Formula & System & Method & Remark & System potential energy measured from that of the unperturbed target and the free projectile [eV] \\
\hline
Si(100)-(2×1):Br with one Br per dimer Si atom & one impact of a neutral 50 eV Ar atom, incident at 75° from the normal, on a line that passes 1.68 Å from Br 2.1 Å above the top and 0.29 Å from Br 2.1 Å above the top, slab at 0 K, at the moment of the greatest force on the projectile & PBEsol on r2SCAN geometries & not checked against measurements; one trajectory, not a mean & 4.20 \\
uncovered Pt(111) substrate & one impact of a neutral 14.3 eV Xe atom, incident angle 45° (0° = normal), undeflected path 1.72 Å from one Pt and 1.99 Å from a second, both in the topmost layer, sample at 0 K, frame with the highest force on the projectile & PBEsol on r2SCAN geometries & not checked against measurements; one trajectory, not a mean & 3.17 \\
uncovered W(100) substrate & one impact of a neutral 25 eV He atom, incident along the normal, on a line that passes 0.77 Å from W at the top and 1.23 Å from W 1.5 Å below the top, slab at 0 K, at the moment of the greatest force on the projectile & DFT (r2SCAN) & not checked against measurements; one trajectory, not a mean & 22.54 \\
chlorinated monoclinic HfO2(-111), with 2.3 terminal Cl and 6.9 bridging Cl per nm² & one impact of a neutral 25 eV Ar atom, incident along the normal, aimed at a point 0.1 Å from the highest Hf atom, on a line that passes 0.10 Å from Hf at the top and 1.27 Å from O 1.5 Å below the top, slab at 0 K, at the moment of the greatest force on the projectile & PBEsol on r2SCAN geometries & not checked against measurements; one trajectory, not a mean & 17.42 \\
one-layer-thick 2D MoS2 & one impact of a neutral 15 eV Ar atom, incident along the normal, aimed at a point 0.1 Å from the highest atom, which is S, on a line that passes 0.10 Å from S at the top and 1.73 Å from Mo 1.6 Å below the top, slab at 0 K, at the moment of the greatest force on the projectile & PBEsol on r2SCAN geometries & not checked against measurements; one trajectory, not a mean & 7.00 \\
a-SiO2 surface model carrying 1.4 free OH per square nanometre & one impact of a neutral 50 eV Ar atom, incident at 75° from the normal, on a line that passes 1.57 Å from O 0.6 Å below the top and 1.87 Å from O 0.4 Å below the top, slab at 0 K, at the moment of the greatest force on the projectile & RPBE on r2SCAN geometries & not checked against measurements; one trajectory, not a mean; a learned potential made the glass & 5.69 \\
C(0001) (graphite) & one impact of a neutral 36 eV Ar atom, incident along the normal, aimed at a point 0.1 Å from the highest C atom, on a line that passes 0.10 Å from C at the top and 1.36 Å from C at the top, slab at 0 K, at the moment of the greatest force on the projectile & DFT (r2SCAN) & not checked against measurements; one trajectory, not a mean & 18.37 \\
uncovered Cu(111) substrate & one impact of a neutral 50 eV Ar atom, normal impact on a slab at 0 K, aimed 0.1 Å away from the topmost Cu, with a top Cu atom 0.10 Å off the incident axis and another Cu, 2.1 Å deep, 1.36 Å off it, taken when the force acting on the projectile is strongest & RPBE on r2SCAN geometries & not checked against measurements; one trajectory, not a mean & 32.81 \\